Crystal, Symmetry, Case, Functional, Remark, Ionization potential [eV]
RbAgI2, No. 119, "(1 0 0) surface, t_film = 6.7 Å", DFT-PBEsol, doubtful: the cell's symmetry or starting geometry may have kept it from a lower structure, 4.59
Hg3S2Se, Cc, "(010) surface, 6.3 Å film", HISS, -, 6.28
TlSe-type In0.5Ga0.5Te, -, "(1 0 0) surface, t_film = 16.5 Å", r2SCAN+rVV10, -, 5.04
MgSbSe2Br, No. 12, "(1 1 0) surface, t_film = 11.3 Å", DFT-HSE06, -, 6.20
CrGe2F6, No. 2, "ultrathin sheet, 2 ML", r2SCAN+rVV10, -, 3.90
GeC, P2/m, "sheet, 1 layer", HISS, -, 5.00
BaIn2Te4, No. 125, "(1 0 1) surface, t_film = 8.1 Å", DFT-r2SCAN, -, 5.38
ordered HgSe0.5Te0.5, No. 31, "(1 1 0) surface, t_film = 12.0 Å", DFT-PBEsol, -, 5.23
Nb2Sn3S6Se4, No. 8, "ultrathin sheet, 2 ML", r2SCAN+D3(BJ), doubtful, 5.66
4H-plumbous iodide, -, "ultrathin sheet, 4 ML", r2SCAN+D3(BJ), -, 6.48
caesium auride oxide (Cs3AuO), No. 194, "(10-10) surface, t_film = 6.7 Å", DFT-r2SCAN, -, 2.90
H3CdSI3, No. 1, "ultrathin sheet, 1L", HSE06+D3, doubtful, 6.50
BaBi2O6, No. 162, "(11-20) surface, t_film = 11.2 Å", mBEEF, -, 7.47
NaBH3, No. 2, "(1 1 0) surface, t_film = 11.2 Å", DFT-r2SCAN, -, 5.28
Zn2GaPN4, I-4, "(100) surface, 8.9 Å film", vdW-DF2, -, 6.61
KNa2VSe4, No. 121, "(1 0 0) surface, t_film = 3.7 Å", BEEF-vdW, -, 5.52